CuGe13Si17P (space group Pm)
functional: r²SCAN
avg. Bader vol. (Cu): 15.5 Å³
avg. Bader vol. (Ge): 22.7 Å³
avg. Bader vol. (Si): 19.7 Å³
avg. Bader vol. (P): 22.6 Å³

PuP2ClO8 (space group C2/m)
functional: HSE
calculated E_g^dir: 0.94 eV

Ag2Tl2F7 (space group Cmmm)
functional: r²SCAN
thallium electric field gradient (V_zz): 5.89 ×10²¹ V/m²
quadrupole asymmetry parameter for thallium: 0.45
silver electric field gradient (V_zz): 6.40 ×10²¹ V/m²
quadrupole asymmetry parameter for silver: 0.37

BaAsSe2F (space group P-1)
functional: r2SCAN+rVV10
G: 13.8 GPa
Young's modulus E: 34.9 GPa
Poisson's ratio ν: 0.26
calculated density: 4.98 g/cc
B: 22.5 GPa
A^U: 1.3

Al3ZnPd4La2 (space group P-4m2)
functional: r²SCAN
ΔE_f: -0.83 eV atom⁻¹

GaTi2Ge3 (space group Amm2)
functional: r²SCAN
elastic stiffness C11: 250 GPa
elastic stiffness C12: 97.1 GPa
elastic stiffness C13: 58.0 GPa
elastic stiffness C22: 229 GPa
elastic stiffness C23: 57.2 GPa
elastic stiffness C33: 186 GPa

ZrNi4Zn3 (space group Pmma)
functional: r²SCAN
calculated band gap: 0.00 eV

Bi2BaSe4 (space group Cmcm)
functional: r2SCAN+rVV10
G: 21.0 GPa
Young's modulus E: 55.5 GPa
Poisson's ratio ν: 0.32
calculated density: 6.77 g/cc
B: 51.8 GPa
A^U: 0.90